Simulation summary

Fr2PuO3 (francium plutonium oxide) (Cmc21)
functional: r2SCAN+rVV10 shifted to the HSE06 gap
refractive index at 589 nm (along a): 1.88
refractive index at 589 nm (along b): 1.97
refractive index at 589 nm (along c): 1.99

C15H19NO3 (P21)
functional: r2SCAN+rVV10 shifted to the HSE06 gap
refractive index at 589 nm (at 38° from a): 1.62
refractive index at 589 nm (along b): 1.73
refractive index at 589 nm (at 21° from c): 1.75

Mn2Ti3O8 (manganese titanium oxide) (C2/m)
functional: r2SCAN+U shifted to the HSE06 gap
refractive index at 589 nm (nearly perpendicular to the bc plane): 2.22
refractive index at 589 nm (along b): 2.32
refractive index at 589 nm (at 8° from c): 2.35

CuNiF4 (copper nickel fluoride) (P21/c)
functional: r2SCAN+U shifted to the HSE06 gap
refractive index at 589 nm (at 10° from c): 1.55
refractive index at 589 nm (along b): 1.57
refractive index at 589 nm (at 10° from a): 1.58

CaCr(CO3)2 (P-1)
functional: r2SCAN+U shifted to the HSE06 gap
refractive index at 589 nm (nearly perpendicular to the ab plane): 1.58
refractive index at 589 nm (at 30° from a): 1.76
refractive index at 589 nm (at 5° from b): 1.79

K2SnO3 (potassium tin oxide) (Pnma)
functional: r2SCAN shifted to the HSE06 gap
refractive index at 589 nm (along a): 1.77
refractive index at 589 nm (along b): 1.73
refractive index at 589 nm (along c): 1.73

Ca8Bi4H2O (I4/mmm)
functional: r2SCAN+rVV10 shifted to the HSE06 gap
refractive index at 589 nm (across c): 3.69
refractive index at 589 nm (along c): 3.51

KCdClF2 (P4/mmm)
functional: r2SCAN shifted to the HSE06 gap
refractive index at 589 nm (across c): 1.57
refractive index at 589 nm (along c): 1.64

Sr3Ce2HfAs6 (strontium cerium hafnium arsenide) (C2/m)
functional: r2SCAN+rVV10 shifted to the HSE06 gap
refractive index at 589 nm (along b): 2.95
refractive index at 589 nm (at 4° from a): 2.97
refractive index at 589 nm (nearly perpendicular to the ab plane): 3.15

TlSrCl3 (thallium strontium chloride) (Cmcm)
functional: r2SCAN+rVV10 shifted to the HSE06 gap
refractive index at 589 nm (along a): 1.88
refractive index at 589 nm (along b): 1.87
refractive index at 589 nm (along c): 1.86

RbTl4I5 (rubidium thallium iodide) (Immm)
functional: r2SCAN+rVV10 shifted to the HSE06 gap
refractive index at 589 nm (along a): 2.38
refractive index at 589 nm (along b): 2.40
refractive index at 589 nm (along c): 2.37

BiVO4 (Cmcm)
functional: r2SCAN shifted to the HSE06 gap
refractive index at 589 nm (along a): 2.25
refractive index at 589 nm (along b): 2.24
refractive index at 589 nm (along c): 2.32
measured: BiVO4 (phase not stated): refractive index = 2.45 (single crystal, at 670 nm, mean refractive index), refractive index = 2.45 (at 670 nm, mean index)

BaTe3S6 (Cmc21)
functional: r2SCAN+rVV10 shifted to the HSE06 gap
refractive index at 589 nm (along a): 4.72
refractive index at 589 nm (along b): 3.55
refractive index at 589 nm (along c): 4.06

CaAgSb (calcium silver antimonide) (P63mc)
functional: r2SCAN+rVV10 shifted to the HSE06 gap
refractive index at 589 nm (across c): 4.35
refractive index at 589 nm (along c): 4.45

Nb2O5 (niobium oxide) (P21/m)
functional: r2SCAN+rVV10 shifted to the HSE06 gap
refractive index at 589 nm (along b): 2.19
refractive index at 589 nm (at 33° from c): 2.21
refractive index at 589 nm (at 33° from a): 2.40
measured: Nb2O5 (B, C2/c): refractive index = 2.64 (at 632.8 nm)

SrCa4Cu2N4 (strontium calcium copper nitride) (P4/ncc)
functional: r2SCAN shifted to the HSE06 gap
refractive index at 589 nm (across c): 2.51
refractive index at 589 nm (along c): 3.01